DFT results

compound; symmetry; theory; result; experiment
MoTeS; Pmma; r²SCAN+D4; "mass density 6.38 g/cm^3; energy relative to competing phases 17 meV per atom"; -
AgCu3Co4O12; Im-3; r2SCAN; "mass density 6.84 g/cm^3; energy relative to competing phases 72 meV per atom; atomisation energy per atom 4.25 eV/atom; electronic DOS g(EF) 0.64 per eV per atom"; -
EuYAl2O6; Pmn21; r2SCAN; "mass density 6.30 g/cm^3; energy relative to competing phases 6 meV per atom; atomisation energy per atom 6.51 eV/atom"; -
Ba2HgAs2; Cmc2_1; r2SCAN; "mass density 6.31 g/cm^3; atomisation energy per atom 3.14 eV/atom"; -
LuPdTe; F-43m; r2SCAN; "mass density 9.61 g/cm^3; energy relative to competing phases 394 meV per atom; atomisation energy per atom 4.45 eV/atom; electronic DOS g(EF) 0.63 per eV per atom"; -
BaFeO3; Cmcm; r²SCAN+U; "mass density 5.14 g/cm^3; energy relative to competing phases 121 meV per atom"; BaFeO3 (perovskite type): density = 6.303 g/cm³ (X-ray cell volume)
VNi2Be; P4/mmm; r2SCAN; "mass density 7.28 g/cm^3; energy relative to competing phases 2 meV per atom; atomisation energy per atom 4.78 eV/atom; electronic DOS g(EF) 0.57 per eV per atom"; -
Rb2NaFeF6; Fm-3m; PBE; "mass density 3.76 g/cm^3; energy relative to competing phases -35 meV per atom; atomisation energy per atom 4.07 eV/atom"; -
TaVBr6; P-31m; r²SCAN+rVV10; "mass density 5.21 g/cm^3; energy relative to competing phases 22 meV per atom; atomisation energy per atom 3.88 eV/atom"; -
CsNO3; Pmmn; r2SCAN; "mass density 3.69 g/cm^3; energy relative to competing phases -270 meV per atom; atomisation energy per atom 3.87 eV/atom"; CsNO3 (P31): density = 3685 kg/m³ (298 K)
Cu2SiTe3; Imm2; r2SCAN; "mass density 5.73 g/cm^3; energy relative to competing phases 23 meV per atom; atomisation energy per atom 3.32 eV/atom; electronic DOS g(EF) 0.12 per eV per atom"; Cu2SiTe3 (phase not stated): density = 5.69 g/cm³ (300 K)
Ta2B; I4/mcm; PBE; "mass density 15.02 g/cm^3; energy relative to competing phases 32 meV per atom; atomisation energy per atom 8.04 eV/atom; electronic DOS g(EF) 0.49 per eV per atom"; density = 15.21 g/cm³ (tetragonal, theoretical density)
SnSe; P63mc; r²SCAN+rVV10; "mass density 5.70 g/cm^3; energy relative to competing phases 56 meV per atom; atomisation energy per atom 3.51 eV/atom"; SnSe (Pnma): density = 6.18 g/cm³ (theoretical (fully dense) density), cohesive energy = 619 kJ/mol (heats of formation)
perovskite-type YRh3B; Pm-3m; r2SCAN; "mass density 9.32 g/cm^3; energy relative to competing phases -52 meV per atom; atomisation energy per atom 6.15 eV/atom; electronic DOS g(EF) 0.60 per eV per atom"; -
CaPd2Cd; Cmcm; r2SCAN; "mass density 7.48 g/cm^3; energy relative to competing phases 87 meV per atom; atomisation energy per atom 3.37 eV/atom; electronic DOS g(EF) 0.38 per eV per atom"; -
Heusler ScCu2In; Fm-3m; r2SCAN; "mass density 7.40 g/cm^3; energy relative to competing phases 7 meV per atom; atomisation energy per atom 3.91 eV/atom; electronic DOS g(EF) 0.36 per eV per atom"; -
K4MnPd3F12; P-1; HSE06; "mass density 4.11 g/cm^3; energy relative to competing phases 24 meV per atom"; -
ThUSb2S2; P4/nmm; r2SCAN; "mass density 8.58 g/cm^3; atomisation energy per atom 5.17 eV/atom; electronic DOS g(EF) 0.28 per eV per atom"; -
NaBrF2; I-4m2; PBE; "mass density 2.32 g/cm^3; atomisation energy per atom 2.85 eV/atom"; -
NaBaAs; P-62m; r²SCAN+rVV10; "mass density 4.37 g/cm^3; energy relative to competing phases -77 meV per atom; atomisation energy per atom 3.22 eV/atom"; -
CaMg6Pt3; P-6m2; r2SCAN; "mass density 6.22 g/cm^3; atomisation energy per atom 3.49 eV/atom; electronic DOS g(EF) 0.357 per eV per atom"; -
NiNbTe2; Pmna; r2SCAN; "mass density 7.09 g/cm^3; energy relative to competing phases -33 meV per atom; atomisation energy per atom 4.40 eV/atom; electronic DOS g(EF) 0.52 per eV per atom"; -
NaTl2VCl6; C2/m; r²SCAN+U; "mass density 4.03 g/cm^3; energy relative to competing phases -8 meV per atom"; -
Ti2Cl; P-3m1; rev-vdW-DF2; "mass density 3.93 g/cm^3; electronic DOS g(EF) 0.80 per eV per atom"; -